Calculated properties

Crystal & Space group & Case & Theory & Remark & Result \\
\hline
atomic nitrogen on the stepped (10$\bar{1}$5) surface of ruthenium & - & N at its most stable site, 1.0 atoms/nm² & rev-vdW-DF2 & - & largest displacement of a host atom 0.19 Å; strain energy of the host lattice 0.35 eV \\
4H-SiC & - & F interstitial defect neighboring Mg incorporated on the Si sublattice, 4H polytype, charge -1, C1 but nearly Cs symmetry, atom: the defect's Mg, with 1 F, 4 C and 3 Si as neighbours & r²SCAN & the structure changed as it relaxed; further local modes may be missing & on-site force constant (stiffest axis, with all other atoms held) 24.1 eV/Å²; on-site force constant (middle axis, with all other atoms held) 18.3 eV/Å²; on-site force constant (softest axis, with all other atoms held) 15.4 eV/Å² \\
monoclinic ZrO$_2$ & P2$_1$/c, No. 14 & As incorporated on the O sublattice, net defect charge +5, arsenic displaced on relaxation to a quasi-interstitial position by the empty threefold oxygen site & r²SCAN & - & distance from As to Zr (the 2nd nearest Zr among the neighbors of As and of its starting site) 3.00 Å; stretching force constant between As and Zr (the 2nd nearest Zr among the neighbors of As and of its starting site) 5.8 eV/Å²; distance from As to Zr (the 3rd nearest Zr among the neighbors of As and of its starting site) 3.21 Å; stretching force constant between As and Zr (the 3rd nearest Zr among the neighbors of As and of its starting site) 3.1 eV/Å²; distance from As to O (the 6th nearest O among the neighbors of As and of its starting site) 3.22 Å; stretching force constant between As and O (the 6th nearest O among the neighbors of As and of its starting site) -0.6 eV/Å² \\
wurtzite AlN & P63mc & O on N's site next to Ti on Al's site, charge -1, spin 3/2, about C1 symmetry, nucleus: O with 3 Al at 1.80 to 1.91 Å and 1 Ti at 2.16 Å, part of the defect, 2.16 Å from the atom with the most spin & HSE & - & isotropic ¹⁷O hyperfine coupling a -21.3 MHz; axial ¹⁷O hyperfine coupling b (A∥ = a + 2b) 2.11 MHz; quadrupole coupling eQVzz/h of ¹⁷O 1.69 MHz; field-gradient asymmetry η 0.38; net spin on the atom (in its Voronoi cell) 0.128 electrons; net s spin on the atom (in its PAW sphere) 0.007 electrons \\
amorphous HfO$_2$ surface with 6.7 nm⁻² OH, modified by OH→F replacement at 6.7 nm⁻² & - & recoil ejection of HfF from the surface, single trajectory, E$_{recoil}$ = 25.7 eV, HfF with its bridging ligands kicked collectively along the outward normal, 4 Hf–O + 2 Hf–F + 1 F–Hf bonds to the surface, Hf depth 3.49 Å below the top atom, cell area 1.19 nm², 0 K, leaving fragment = kicked atoms + ligands still attached − any lost & r2SCAN molecular dynamics & a learned potential made the glass & force pulling the departing fragment back (at 237.01 fs) 3.12 eV/Å; force pulling the departing fragment back (at 269.33 fs) -0.65 eV/Å; force pulling the departing fragment back (at 302.95 fs) 1.06 eV/Å \\
one adsorbed Zn atom on an Mo(211) substrate & - & - & r2SCAN+rVV10 & this method missed its lab check on barriers; the program warned about an electronic state; the slab's magnetism may be an artefact & hopping diffusion barrier in the easiest direction 0.347 eV \\
amorphous In2O3 & - & In atom (bonded to 6 O at 2.10 to 2.49 Å), defect-free, quenched sample 5 & LAK on r2SCAN geometries & such values missed their lab check, which had only other elements; a learned potential made the glass & quadrupole coupling C_Q of ¹¹⁵In -178 MHz \\
CO on fluorinated anatase TiO$_2$(001) with on-top F at 4.7 nm⁻² & - & associative (non-dissociative) adsorption at 0.78 nm⁻² & r2SCAN+rVV10 & the real surface's reconstruction is left out & net Bader charge on the adsorbate 0.05 e; vacuum level shift on adsorption -0.45 eV \\
GaN(0001) with three Cl for every four top Ga atoms & - & ligand transfer Cl* + Zn(C2H5)2 → C2H5* + ZnCl(C2H5), which hands C2H5 to a top Ga atom (originally bonded to 3 N and 2 Cl), 1.05 nm² supercell & transition-state theory on HSE06-D3(BJ)//r2SCAN+rVV10 & r2SCAN+rVV10 missed its lab check on barriers; the polar slab has an unscreened field & log10 of the rate constant of crossing the barrier in s⁻¹ (from the start of the path, 150 °C) 0.8; log10 of the rate constant of crossing the barrier in s⁻¹ (from the start of the path, 250 °C) 2.7; log10 of the rate constant of crossing the barrier in s⁻¹ (from the start of the path, 350 °C) 4.0 \\
F on O's site in amorphous In-Ga-Zn oxide (In:Ga:Zn = 10:1:1) & - & mean over sites, Fermi level at the conduction band minimum, against ½F2 and ½O2 & HISS & a learned potential made the glass; not checked against measurements; some sites trap no further electrons & formation energy (charge +1) -1.16 eV \\
hydrogen interstitial (H_i) in amorphous In-Sn oxide with In:Sn = 5:1 & - & sample #3, 155 atoms & r2SCAN + transition-state theory & a learned potential made the glass; the activation energy is too high, to judge by measurements on In-Ga-Zn oxides & log10 of the defect's diffusivity in cm²/s (charge +1, at 100 °C) -18.7; log10 of the defect's diffusivity in cm²/s (charge +1, at 200 °C) -14.9; log10 of the defect's diffusivity in cm²/s (charge +1, at 300 °C) -12.4; log10 of the defect's diffusivity in cm²/s (charge +1, at 400 °C) -10.7 \\
zincblende SiGe & - & H interstitial defect neighboring C incorporated on the Si sublattice, ordered compound, not a random alloy, M$_{tot}$(q = 0) = 1 μB, M$_{tot}$(q = -1) = 0 μB, q = -1 in a local, not global, energy minimum & r²SCAN & the same atoms are lower as another defect; such energies were too low in their lab check & vertical photoionization energy (electron release from charge -1) 0.28 eV; vertical emission energy if radiative (hole capture at charge -1) 0.49 eV \\
Zn monomer at a close-packed step on Ir(100) & - & - & transition-state theory on RPBE with r2SCAN+rVV10's prefactor & the same calculation in r2SCAN+rVV10 missed its lab check on barriers & rate per path of hopping along the step's foot (25 °C) 47000 s⁻¹; rate per path of hopping along the step's foot (100 °C) 1.9e+06 s⁻¹; rate per path of hopping along the step's foot (250 °C) 1.3e+08 s⁻¹; rate per path of hopping along the step's foot (400 °C) 1.4e+09 s⁻¹ \\
alpha-quartz SiO$_2$ & - & O self-interstitial neighboring Zr incorporated on the Si sublattice, total magnetization (μB): 0 for q = 0, 1 for q = -1 & DD-r2SCAN & - & mass-weighted displacement ΔQ between the charge states (0/-1) 4.61 amu^½ Å; largest displacement of an atom between the charge states (0/-1) 0.58 Å \\
GaP (space group F-43m) doped with 3.9×10²⁰ cm⁻³ Zn occupying 1.56% of the Ga sublattice & - & neutral dopants in a periodic supercell, undoped r2SCAN lattice parameters, without SOC & TASK on r2SCAN geometries & not checked against measurements & Fermi level below the valence band edge (undoped host with as many holes in jellium) 0.145 eV \\
surface reaction Si$_2$H$_6$_ad → SiH$_3$SiH$_2$_ad + H_ad on Si-terminated MoSi$_2$(112) (tetragonal phase) in the presence of 7.3 coadsorbed O per nm² & - & supercell area of 1.24 nm² & r2SCAN+rVV10//rev-vdW-DF2 & not checked against measurements; the surface itself rearranges; the layer rearranges into a lower form than its reference; may include a further rebuilding of the surface & reaction energy (each species adsorbed separately) -0.48 eV \\
substitutional zinc (Zn_Hf) near the interface in an amorphous HfO$_2$-on-In$_3$GaZn$_2$O$_8$ stack, both layers amorphous & - & distance to interface 1 = 2.0 Å, in a-HfO$_2$, O coordination number 8 & r²SCAN & one site in one model; includes a wider rearrangement of the stack; involves a charge at which the stack's own anions bond to each other; not converged with the cell's size; the same calculation in HSE06 missed its lab check & effective correlation energy U (charge +1) -0.72 eV; effective correlation energy U (charge 0) 0.62 eV; effective correlation energy U (charge -1) -0.07 eV \\
OH-covered β-Ga$_2$O$_3$(010) (terminal hydroxyl density 5.8 nm⁻², bridging hydroxyl density 5.8 nm⁻²) & - & surface Ga atom (bonded to 5 O, and to O of the adsorbate; 1.8 Å below the adsorbate-free surface's top heavy atom) beside intact adsorbed MeOH, coverage 0.73 × 10¹⁴ cm⁻² & r2SCAN ΔSCF on r2SCAN+rVV10 geometries & its lab check passed, but had no case like this & core-level Ga 2p3/2 binding-energy shift (relative to the substrate's own line) 0.09 eV; initial-state part of the Ga 2p3/2 shift (relative to the substrate's own line) -0.17 eV; final-state (screening) part of the Ga 2p3/2 shift (relative to the substrate's own line) 0.26 eV \\
wet-etch step in which aqueous HF$_2$⁻ breaks the Ge-O bond of the GeO$_2$ cluster model Ge(OH)$_3$-OGe(OH)$_3$ & - & no additional explicit H2O molecules, 1 mol/L etchant, associative route & B3LYP-D4/C-PCM & this method missed its lab check; the vibrations don't confirm a saddle; with so few waters the barrier may be far off & Gibbs energy rise at 25 °C (between the two points that set ωB97M-V's barrier) 32.7 kJ/mol \\
gaseous P(OEt)3 & - & name: triethoxyphosphine & G0W0@ωB97X-D3(BJ)//ωB97X-D3(BJ) & - & binding energy of occupied level 1 (counted from the highest, with levels of like energy grouped) 9.1 eV; binding energy of occupied level 2 (counted from the highest, with levels of like energy grouped) 10.6 eV; binding energy of occupied level 3 (counted from the highest, with levels of like energy grouped) 11.0 eV; binding energy of occupied level 4 (counted from the highest, with levels of like energy grouped) 11.3 eV; binding energy of occupied level 5 (counted from the highest, with levels of like energy grouped) 11.8 eV; binding energy of occupied level 6 (counted from the highest, with levels of like energy grouped) 12.2 eV \\
interstitial H near the β-Ga$_2$O$_3$(010)/a-SiO$_2$ interface & - & 1.6 Å from interface 2 in a-SiO$_2$, bonded to 1 O for q = +1 and to 1 Ga for q = -1 & r²SCAN & one site in one model; the H stays a proton, with its electrons on the stack's own atoms; its depth differs with its charge; the same calculation in HSE06 missed its lab check & effective correlation energy U (charge 0) -1.24 eV \\
hexagonal GeO$_2$ & - & Ge monovacancy, net spin moment: 0 μB for charge -2, 1 μB for charge -3, metastable defect configuration for charge -2 & r²SCAN & a lower electronic state was found; one charge is never the lowest (negative U); an unsure charge correction; one vibration describes it poorly; from an extrapolated curve; such barriers missed their lab check, and real ones can be far lower & Marcus capture barrier (electron capture at charge -2) 0.55 eV \\
AlCl3 adsorbed on the mixed aluminum/scandium-terminated (111) face of Al3Sc already covered with 7.7 bromine atoms per square nanometer & - & 1.16 nm² cell & optB88-vdW//rev-vdW-DF2 & a rough estimate, and no saddle & energy to press the molecule through the layer, relative to the gas 0.64 eV \\
bare Si(001) slab with the (2×1) reconstruction & - & band of the symmetric Ge-H stretch of GeH2 bonded to two Ge (one mode per cell) at the reacting site after the step Ge2H6(g) → Ge2H5* + H* (at the two atoms of one dimer (bare Ge and bare Ge)), 2.4 nm² surface cell & r2SCAN+rVV10 & the product may have lower forms & mean length of the stretching bonds 1.534 Å; Cartesian force constant between the bond's two atoms (along the bond) 15.5 eV/Å² \\